Simulation summary

HSEsol run on AlN2Y (P4/mmm) finished: computed minimum direct energy gap = 1.575 eV
PBE run on B4Ti3V (Pm), (001) biaxial strain, ε = +3% finished: volume = 10.7 Å³ per atom
PBE run on C5Ta4W (R-3m), (0001) biaxial strain, ε = -0.75% finished: a-axis length = 3.130 Å, unit-cell parameter c = 38.82 Å, mass per unit volume = 14.63 g cm⁻³, average nearest-neighbor distance = 2.217 Å, minimum distance from C to its nearest neighbors = 2.200 Å, d_max from C to its first coordination shell = 2.234 Å
r2SCAN+rVV10 run on Cd3MnTe4 (Pmm2) finished: hole effective mass mh* harmonically averaged over directions = 0.291 mₑ, maximum site-projected spin moment = 4.393 μB
rigid-ion Morse (force field) run on Ba2O9Sn3Sr (Cmmm) finished: polycrystalline shear modulus in the Voigt-Reuss-Hill approximation = 91.69 GPa, polycrystalline Young's modulus (Hill) = 229.5 GPa, Poisson's ratio νH in the Hill approximation = 0.252, aggregate compressional wave velocity VP = 6.332 km/s, polycrystalline shear wave velocity = 3.647 km/s, θD from elastic constants = 502.1 K
PET-MAD-S 1.6+D3(BJ) (machine-learned potential) run on In5P4Sb (I-4m2), -1% uniaxial strain along [100] finished: volume = 26.9 Å³ per atom
PBE0@PBE run on GaSe, sheet finished: E_vac − E_CBM = 3.04 eV
LDA run on In4C2Ge (R3m) finished: heat of formation = 0.84 eV/atom
PBE run on ordered Sn0.125Si0.875 (P-43m), using the Si7Ge cell parameters (remark: doubtful: the gap is so narrow that the bands may be crossed or inverted) finished: computed minimum direct energy gap = 0.114 eV
PBEsol run on CrHfN3Ti (I4mm), sheared by +6.75% between the [110] and [001] axes finished: average nearest-neighbor distance = 2.039 Å, minimum distance from N to its nearest neighbors = 1.960 Å, d_max from N to its first coordination shell = 2.293 Å
LDA run on Ru3Rh (Pm-3m) finished: density of states within about 0.2 eV of the Fermi energy = 0.932 states/eV per atom, average vF = 6.397 10⁵ m/s
LDA run on MnNiP (P-62m), (0001) biaxial strain, ε = -1.5% (remark: doubtful) finished: magnetic moment = 0.64 Bohr magnetons per atom